DFT results

Formula; Symmetry; lab value; Method; Calculated lowest direct bandgap [eV]
RbNa2Bi; Fm-3m; -; HSE06; 0.51
CsBaP7; P2_1/m; -; HSE06; 2.34
6R-PbI2; R-3m; PbI2 (P-3m1): band gap = 2.32 eV (298 K, direct); r2SCAN+rVV10; 2.60
TlSbO3; R-3; -; HSE06; 3.39
Ba4ZnO2N2; I4/mmm; -; HSE06; 1.33
Cs3Y2Cu3Br12; P1; -; r2SCAN+rVV10; 2.60
KNaTiO3; C2/c; -; r2SCAN; 4.18
Y2O2ICl; P4mm; -; HSE06; 4.82